Cd3Ge (Fm-3m); PW91 (remark: doubtful); electronic DOS in a window of about ±0.2 eV centered on the Fermi energy 0.299 states/eV per atom; mean magnitude of the group velocity on the Fermi surface 8.563 10⁵ m/s
Nb2CN (P4/nmm), -1.6% uniaxial strain along [001]; PBE; electronic DOS in a window of about ±0.2 eV centered on the Fermi energy 0.422 states/eV per atom; uniaxial stress (tension positive) -10.47 GPa